Computed values

r2SCAN run on ScCl2F in Immm finished: electronic contribution to the dielectric constant = 2.92, frequency of the lowest-lying optical mode = 104 cm-1, highest Γ-point phonon frequency including LO–TO splitting = 592 cm-1, maximum principal refractive index n_max = 1.85, maximum principal value of the scandium Born effective charge tensor = 4.56 e
r2SCAN run on KAg2PS4 in I-42m finished: electronic contribution to the dielectric constant = 5.36, frequency of the lowest-lying optic mode at the zone centre = 22 cm-1, highest Γ-point phonon frequency including LO–TO splitting = 547 cm-1
r2SCAN run on KLi2NbS4 in I-42m finished: electronic contribution to the dielectric constant = 4.36, frequency of the lowest-lying optic mode at the zone centre = 90 cm-1, highest Γ-point phonon frequency including LO–TO splitting = 469 cm-1, mean polar phonon frequency = 173 cm-1
r2SCAN run on Pb3GeS4 in P-1 finished: electronic contribution to the dielectric constant = 10.48, frequency of the lowest-lying optic mode at the zone centre = 33 cm-1, highest Γ-point phonon frequency including LO–TO splitting = 289 cm-1
r2SCAN run on K4Li3Be3(BF4)F12 in P3 finished: electronic contribution to the dielectric constant = 1.78
r2SCAN run on AgBTe2 in I-42d finished: electronic contribution to the dielectric constant = 10.29
r2SCAN run on La5Sc3O12 in P-1 finished: electronic contribution to the dielectric constant = 4.54, frequency of the lowest-lying optic mode at the zone centre = 63 cm-1, highest Γ-point phonon frequency including LO–TO splitting = 641 cm-1, mean polar phonon frequency = 94 cm-1
r2SCAN run on BiAlO3 in P4mm finished: electronic contribution to the dielectric constant = 5.23, frequency of the lowest-lying optic mode at the zone centre = -31 cm-1, highest Γ-point phonon frequency including LO–TO splitting = 779 cm-1